Relaxed structures from a DFT study of gaseous AlMe2(NC4H8); name: dimethyl(pyrrolidino)aluminium

They can include metastable forms and fragments. An ion may have rearranged or come apart. Learned potentials proposed many of the starting structures.

The neutral form of AlMe2(NC4H8) (1 Al, 6 C, 14 H and 1 N atoms, singlet), relaxed in ωB97X-D3(BJ):
22
pbc="F F F"
Al 0.708 -1.363 -0.036
C -0.375 -2.889 -0.601
H -0.533 -2.888 -1.694
H -1.378 -2.862 -0.14
H 0.084 -3.855 -0.335
C 2.437 -1.48 0.867
H 2.796 -2.518 0.962
H 3.213 -0.907 0.33
H 2.386 -1.057 1.886
C -0.564 2.31 0.664
C -1.807 1.687 -0.018
C -1.225 0.6 -0.946
N 0.062 0.26 -0.356
C 0.627 1.535 0.062
H -0.604 2.16 1.754
H -0.48 3.393 0.487
H -2.401 2.428 -0.575
H -2.473 1.232 0.732
H -1.086 1.016 -1.965
H -1.872 -0.285 -1.038
H 1.457 1.395 0.772
H 1.028 2.088 -0.811

The cation of AlMe2(NC4H8) (1 Al, 6 C, 14 H and 1 N atoms, charge +1, doublet), relaxed in ωB97X-D3(BJ):
22
pbc="F F F"
Al 0.863 -1.248 0.877
C 0.391 -2.982 0.201
H -0.662 -3.226 0.426
H 0.508 -3.047 -0.894
H 1.011 -3.774 0.65
C 1.987 -0.459 2.22
H 2.808 0.122 1.765
H 2.448 -1.225 2.863
H 1.429 0.233 2.874
C -0.678 2.258 -1.016
C -1.734 1.231 -1.438
C -1.017 -0.099 -1.195
N -0.097 0.139 -0.098
C 0.006 1.564 0.163
H 0.051 2.427 -1.825
H -1.101 3.232 -0.737
H -2.627 1.298 -0.795
H -2.062 1.341 -2.48
H -0.391 -0.394 -2.064
H -1.652 -0.972 -0.974
H 1.055 1.839 0.36
H -0.537 1.742 1.116

The anion of AlMe2(NC4H8) (1 Al, 6 C, 14 H and 1 N atoms, charge -1, doublet), relaxed in ωB97X-D3(BJ):
22
pbc="F F F"
Al 0.972 -1.337 -0.552
C -0.316 -2.871 -0.599
H -1.048 -2.796 -1.422
H -0.885 -2.916 0.352
H 0.209 -3.836 -0.719
C 2.393 -1.5 0.85
H 2.951 -2.449 0.751
H 3.134 -0.682 0.811
H 1.932 -1.487 1.859
C -0.557 2.346 0.622
C -1.805 1.714 -0.041
C -1.221 0.577 -0.913
N 0.03 0.234 -0.277
C 0.618 1.509 0.063
H -0.607 2.247 1.718
H -0.451 3.421 0.392
H -2.385 2.442 -0.636
H -2.483 1.299 0.722
H -1.073 0.959 -1.952
H -1.889 -0.297 -0.983
H 1.443 1.39 0.785
H 1.039 2.029 -0.831

The neutral form of AlMe(NC4H8) (1 Al, 5 C, 11 H and 1 N atoms, doublet), relaxed in ωB97X-D3(BJ):
18
pbc="F F F"
Al -0.896 -1.827 0.747
C 0.505 -2.574 1.913
H 1.473 -2.577 1.381
H 0.297 -3.603 2.242
H 0.623 -1.944 2.813
C -0.458 1.24 -1.724
C 0.875 1.282 -0.937
C 0.524 0.681 0.439
N -0.65 -0.153 0.189
C -1.467 0.631 -0.729
H -0.777 2.235 -2.074
H -0.364 0.597 -2.612
H 1.64 0.668 -1.438
H 1.282 2.301 -0.846
H 1.346 0.097 0.881
H 0.273 1.492 1.151
H -2.236 0.01 -1.213
H -1.989 1.442 -0.183

The cation of AlMe(NC4H8) (1 Al, 5 C, 11 H and 1 N atoms, charge +1, singlet), relaxed in ωB97X-D3(BJ):
18
pbc="F F F"
Al -0.208 -1.834 -0.177
C -0.417 -3.719 -0.366
H -1.091 -3.952 -1.206
H 0.561 -4.192 -0.555
H -0.838 -4.149 0.557
C 0.625 2.112 -0.459
C -0.164 2.084 0.85
C -0.935 0.768 0.755
N -0.014 -0.138 -0.005
C 1.101 0.668 -0.598
H 1.466 2.82 -0.447
H -0.033 2.38 -1.301
H 0.522 2.063 1.712
H -0.837 2.944 0.972
H -1.183 0.349 1.742
H -1.871 0.908 0.19
H 2.026 0.509 -0.019
H 1.29 0.379 -1.644

The anion of AlMe(NC4H8) (1 Al, 5 C, 11 H and 1 N atoms, charge -1, singlet), relaxed in ωB97X-D3(BJ):
18
pbc="F F F"
Al -1.091 -1.979 0.616
C 0.519 -2.415 1.81
H 1.469 -2.361 1.238
H 0.448 -3.437 2.226
H 0.611 -1.712 2.664
C -0.43 1.2 -1.693
C 0.89 1.209 -0.882
C 0.486 0.595 0.483
N -0.69 -0.2 0.208
C -1.462 0.627 -0.693
H -0.71 2.201 -2.066
H -0.345 0.532 -2.565
H 1.653 0.582 -1.371
H 1.316 2.223 -0.776
H 1.287 -0.009 0.935
H 0.259 1.425 1.194
H -2.262 0.042 -1.175
H -1.948 1.475 -0.154
